{"compound": "Rb2TlInO4", "space_group": "P2/m", "system": "+2% biaxial strain in the (010) plane", "method": "r2SCAN meta-GGA", "lowest zone-centre optic mode frequency (negative when imaginary) [cm^-1]": 67.01, "direction-averaged optical dielectric constant": 4.212, "polarization-averaged long-wavelength refractive index": 2.052}
{"compound": "Li3Tl", "space_group": "Fm-3m", "method": "HISS", "lowest zone-centre optic mode frequency (negative when imaginary) [cm^-1]": 184.1}
{"compound": "orthorhombic GeTa3C3Sn", "space_group": "Amm2", "method": "PET-MAD-S 1.6 (machine-learned potential)", "lowest zone-centre optic mode frequency (negative when imaginary) [cm^-1]": 73.98}
{"compound": "cubic AlRu2Si", "space_group": "Fm-3m", "method": "PET-OMat-S (machine-learned potential)", "lowest zone-centre optic mode frequency (negative when imaginary) [cm^-1]": 187.3}
{"compound": "rhombohedral La2AsTe", "space_group": "R-3m", "method": "DFT-LDA", "lowest zone-centre optic mode frequency (negative when imaginary) [cm^-1]": 104.8}
{"compound": "tetragonal GaHg2AgSe4", "space_group": "I-42m", "method": "SOGGA", "lowest zone-centre optic mode frequency (negative when imaginary) [cm^-1]": 19.85}
{"compound": "AuZn", "space_group": "P-6m2", "system": "on the lattice of AuAl", "method": "rev-vdW-DF2", "lowest zone-centre optic mode frequency (negative when imaginary) [cm^-1]": 148.9}
{"compound": "cubic PtSe2", "space_group": "Fd-3m", "method": "r2SCAN meta-GGA", "lowest zone-centre optic mode frequency (negative when imaginary) [cm^-1]": 73.05}
{"compound": "rhombohedral Al2Mg3O6", "space_group": "R3m", "method": "MACE-MPA-0+D3(BJ) (machine-learned potential)", "lowest zone-centre optic mode frequency (negative when imaginary) [cm^-1]": 77.79}
{"compound": "chalcopyrite SnZnP2", "system": "+0.8% [001] uniaxial strain", "method": "DFT-LDA", "lowest zone-centre optic mode frequency (negative when imaginary) [cm^-1]": 83.39}
{"compound": "rhombohedral RhLiSe2", "space_group": "R3m", "method": "DFT (PBEsol)", "lowest zone-centre optic mode frequency (negative when imaginary) [cm^-1]": 153.2}
{"compound": "Cu2ZnIn2Se5", "space_group": "Cm", "system": "on the lattice of Cu2CdIn2Se5", "method": "DFT (PBEsol)", "lowest zone-centre optic mode frequency (negative when imaginary) [cm^-1]": 43.26}